Simulation summary

* CsUNb2O8 in P-3m1: r2SCAN+U n(Nb 4d) per atom summed over filled states 2.6, niobium 4d band centre (filled states only, valence band top at zero) -3.62 eV, n(O 2p) per atom summed over filled states 4.7, oxygen 2p band centre (filled states only, valence band top at zero) -2.64 eV
* triclinic MoZr2O6 in P-1: HSE06 largest sphere-integrated Mo moment magnitude 1.12 μB
* Th6Mn23-type Co23Hf6: r2SCAN (remark: metallic, and in good metals electrons carry most of the heat) bulk/shear modulus ratio 1.95, longitudinal sound velocity 5.30 km s⁻¹, speed of sound (transverse waves) 2.93 km s⁻¹, mean acoustic wave velocity 3.26 km s⁻¹, Debye temp. 415 K, minimum lattice thermal conductivity κ_min 1.1 W m⁻¹ K⁻¹
* monoclinic PaLi2Te3 in C2/m: r2SCAN+rVV10 tellurium 5p band centre (filled states only, valence band top at zero) -2.48 eV
* monoclinic CuBrCl4 in C2/c: r2SCAN+rVV10 hole DOS mass m_dh 5.3 mₑ, effective DOS N_v (T = 300 K) 3.1e+20 cm^-3, E(VB) − E(VB−1) in the spin channel of the valence-band maximum 0.00 eV
* monoclinic Sn3P2O8 in P21/c: r2SCAN bulk/shear modulus ratio 1.30, longitudinal sound velocity 2.80 km s⁻¹, speed of sound (transverse waves) 1.72 km s⁻¹, mean acoustic wave velocity 1.90 km s⁻¹, Debye temp. 219 K, minimum lattice thermal conductivity κ_min 0.52 W m⁻¹ K⁻¹
* HoMnGe in Pnma: r2SCAN absorption cross section per particle volume (C_abs/V) for a small sphere immersed in water, 400 to 700 nm 15 μm²/μm³, absorption cross section per particle volume (C_abs/V) for a small sphere immersed in water, 700 to 1350 nm 5.3 μm²/μm³
* monoclinic Cd2Cs2O3 in P21/c: r2SCAN formation energy -1.23 eV atom⁻¹
* SrZn3 in Pmmn: r2SCAN width of the hyperbolic region 0.00 eV, average interband dielectric loss factor ε″ over the 800–2500 nm band 31
* cubic InRh6Y12 in Im-3: r2SCAN formation energy -0.64 eV atom⁻¹
* tetragonal ScCuOTe in P4/nmm: r2SCAN n(Te 5s) per atom summed over filled states 1.8, tellurium 5s band centre (filled states only, valence band top at zero) -12.10 eV, n(Te 5p) per atom summed over filled states 4.8, tellurium 5p band centre (filled states only, valence band top at zero) -3.58 eV
* rhombohedral ScYS2 in R3m: r2SCAN width of the hyperbolic region 0.00 eV, average interband dielectric loss factor ε″ over the 800–2500 nm band 38
* orthorhombic Na2SH2Se in Pmc21: r2SCAN n(H 1s) per atom summed over filled states 0.7, hydrogen 1s band centre (filled states only, valence band top at zero) -4.75 eV, n(Se 4p) per atom summed over filled states 4.9, selenium 4p band centre (filled states only, valence band top at zero) -1.18 eV, n(S 3p) per atom summed over filled states 5.0, sulfur 3p band centre (filled states only, valence band top at zero) -1.51 eV
* orthorhombic AlNaP2S6 in Fdd2: r2SCAN principal EFG component V_zz at the Na site -0.41 ×10²¹ V/m², EFG asymmetry (Na) 0.32, Na quadrupolar coupling constant C_Q (absolute value) 1.02 MHz, maximum sodium nuclear quadrupole resonance (NQR) frequency 0.518 MHz, principal EFG component V_zz at the Al site -0.30 ×10²¹ V/m², EFG asymmetry (Al) 0.60
* monoclinic V3AsO9 in Cc: r2SCAN hole eff. mass (2° from c) 2.0 mₑ, hole effective mass along b 3.9 mₑ, hole effective mass at 2° from the normal to the bc plane 32 mₑ
* orthorhombic ordered Mg0.5Zn0.5Ga in Pnma: r2SCAN principal EFG component V_zz at the Mg site 0.40 ×10²¹ V/m², EFG asymmetry (Mg) 0.41, Mg quadrupolar coupling constant C_Q (absolute value) 1.93 MHz, maximum magnesium nuclear quadrupole resonance (NQR) frequency 0.561 MHz, principal EFG component V_zz at the Zn site -1.77 ×10²¹ V/m², EFG asymmetry (Zn) 0.37